Simulation summary

| Compound | Case | Method | Remark | Result |
|---|---|---|---|---|
| amorphous form of InGaZnO4 | O atom (bonded to 3 Ga; 2.76 Å from the defect) at an O vacancy holding one H (charge -1; as H on metal; the missing O was bonded to 1 In and 2 Ga; nearest metals Ga at 1.5 Å, Zn at 1.6 Å, Zn at 2.3 Å, Ga at 2.5 Å and Ga at 3.0 Å) | HSE06 on r2SCAN geometries | such values missed their lab check; a learned potential made the glass; metals trap two of the electrons, and in HSE06 such forms are almost never as stable as charge +1 | electric quadrupole coupling constant C_Q of the O-17 nucleus 5.18 MHz |
| amorphous form of Ga2O3 | O atom (bonded to 3 Ga; 2.90 Å from the defect) at an O vacancy holding one H (charge +1; as H on metal; the missing O was bonded to 3 Ga; nearest metals Ga at 1.9 Å, Ga at 2.2 Å, Ga at 2.3 Å, Ga at 3.3 Å and Ga at 3.7 Å) | r²SCAN | such values missed their lab check; a learned potential made the glass | electric quadrupole coupling constant C_Q of the O-17 nucleus 4.92 MHz; quadrupolar asymmetry parameter η_Q 0.57 |
| a-GaZnO (Ga:Zn = 5:1) | O atom (bonded to 3 Ga; to 4 Ga without the defect; 3.36 Å from the defect) at interstitial H (charge +1; as a hydroxyl; nearest metals Ga at 2.3 Å, Ga at 2.4 Å, Ga at 2.5 Å, Ga at 2.5 Å and Ga at 3.1 Å) | LAK on r2SCAN geometries | such values missed their lab check; a learned potential made the glass | electric quadrupole coupling constant C_Q of the O-17 nucleus 3.84 MHz |
| amorphous In-Ga-Zn oxide (In:Ga:Zn = 1:2:1) | O atom (bonded to 1 In, 1 Ga and 2 Zn at 1.92 to 2.41 Å), defect-free, quenched sample 4 | r²SCAN | such values missed their lab check; a learned potential made the glass | electric quadrupole coupling constant C_Q of the O-17 nucleus 2.02 MHz; quadrupolar asymmetry parameter η_Q 0.64 |
| In-Ga-Zn oxide (amorphous, 4:2:3 metal atomic ratio) | O atom (bonded to 2 In, 1 Ga and 1 Zn; 3.19 Å from the defect) at an O vacancy (charge +2; the missing O was bonded to 2 In, 1 Ga and 1 Zn; nearest metals Zn at 1.8 Å, Ga at 2.5 Å, In at 2.6 Å, In at 2.7 Å and Zn at 3.5 Å) | r²SCAN | such values missed their lab check; a learned potential made the glass; the structure isn't a minimum in HSE06 | electric quadrupole coupling constant C_Q of the O-17 nucleus -1.54 MHz; quadrupolar asymmetry parameter η_Q 0.42 |
| amorphous In-Ga oxide (In:Ga = 3:1) | O atom (bonded to 3 In and 1 Ga at 1.90 to 2.48 Å), defect-free, quenched sample 2 | r2SCAN with semicore states | such values missed their lab check; a learned potential made the glass | electric quadrupole coupling constant C_Q of the O-17 nucleus -2.35 MHz |
| amorphous form of In2O3 | O atom (neighbours In at 2.16 Å (which has 5 O), In at 2.19 Å (5 O), In at 2.24 Å (5 O); 2.52 Å from the defect) at an O vacancy holding one H (charge -1; as H on metal; the missing O was bonded to 3 In; nearest metals In at 1.4 Å, In at 1.9 Å, In at 2.3 Å, In at 3.1 Å and In at 3.8 Å) | r²SCAN | such values missed their lab check; a learned potential made the glass; metals trap two of the electrons, and in HSE06 such forms are almost never as stable as charge +1 | electric quadrupole coupling constant C_Q of the O-17 nucleus 4.33 MHz; quadrupolar asymmetry parameter η_Q 0.60 |
| amorphous In-Zn oxide (In:Zn = 1:1) | O atom (bonded to 2 In and 2 Zn; 2.84 Å from the defect) at interstitial H (charge -1; as H on metal; nearest metals In at 1.8 Å, Zn at 2.3 Å, Zn at 2.6 Å, Zn at 2.7 Å and In at 3.2 Å) | HSE06 on r2SCAN geometries | such values missed their lab check; a learned potential made the glass; usually not the lowest form at this charge | electric quadrupole coupling constant C_Q of the O-17 nucleus -2.49 MHz |
| In-Ga-Zn oxide (amorphous, 2:1:1 metal atomic ratio) | O atom (bonded to 2 In and 2 Zn at 1.95 to 2.11 Å), quenched, defect-free, sample ID 1 | r2SCAN with semicore states | such values missed their lab check; a learned potential made the glass | electric quadrupole coupling constant C_Q of the O-17 nucleus 2.24 MHz |
| In-Ga-Zn oxide (amorphous, 10:1:1 metal atomic ratio) | O atom (bonded to 4 In; 3.49 Å from the defect) at interstitial H (charge -1; as a hydroxyl; nearest metals In at 2.6 Å, Ga at 2.7 Å, In at 2.7 Å, In at 3.1 Å and Zn at 3.2 Å) | HSE06 on r2SCAN geometries | such values missed their lab check; a learned potential made the glass; metals trap two of the electrons, and in HSE06 such forms are almost never as stable as charge +1; includes a lasting rearrangement of the glass; the sign means little, as η is near 1 | electric quadrupole coupling constant C_Q of the O-17 nucleus 1.81 MHz |
| In-Ga-Zn oxide (amorphous, 2:2:1 metal atomic ratio) | O atom (bonded to 1 In, 2 Ga and 1 Zn at 1.90 to 2.22 Å), quenched, defect-free, sample ID 3 | r²SCAN | such values missed their lab check; a learned potential made the glass | electric quadrupole coupling constant C_Q of the O-17 nucleus -2.79 MHz; quadrupolar asymmetry parameter η_Q 0.71 |
| In-Ga-Zn oxide (amorphous, 2:1:2 metal atomic ratio) | O atom (neighbours In at 2.05 Å (which has 6 O), In at 2.14 Å (5 O), In at 2.17 Å (4 O); 2.58 Å from the defect) at an O vacancy holding two H (charge 0; as two H on metals; the missing O was bonded to 2 In and 2 Zn; nearest metals In at 2.2 Å, In at 2.2 Å, Zn at 2.6 Å, Zn at 3.1 Å and In at 3.7 Å) | r²SCAN | such values missed their lab check; a learned potential made the glass; the sign means little, as η is near 1 | electric quadrupole coupling constant C_Q of the O-17 nucleus 3.69 MHz; quadrupolar asymmetry parameter η_Q 0.86 |
| amorphous In-Ga-Zn oxide (In:Ga:Zn = 1:3:2) | O atom (bonded to 2 Ga and 1 Zn; 3.98 Å from the defect) at an O vacancy holding two H (charge +2; as one H on metal and a hydroxyl; the missing O was bonded to 2 In, 1 Ga and 1 Zn; nearest metals Ga at 1.7 Å, In at 2.2 Å, Zn at 2.6 Å, In at 2.7 Å and Ga at 3.7 Å) | HSE06 on r2SCAN geometries | such values missed their lab check; a learned potential made the glass | electric quadrupole coupling constant C_Q of the O-17 nucleus 4.68 MHz |